InGaZnO4 in a low-density amorphous state at 4.75 g/cm³, Ga atom (neighbours O at 1.86, 1.87, 1.88 and 1.88 Å; nearest metal Ga at 2.68 Å; 2.51 Å from the defect) at an O vacancy (charge +2; the missing O was bonded to 2 Ga and 1 Zn; nearest metals Ga at 2.5 Å, Ga at 2.9 Å, Zn at 3.0 Å, Ga at 3.6 Å and In at 3.8 Å)
functional: r2SCAN ΔSCF
remark: not checked against measurements; a learned potential made the glass; without the cell's charged background, about 0.2 eV higher per unit of positive charge
Ga 2p binding energy relative to the average for gallium in the defect-free film: 0.77 eV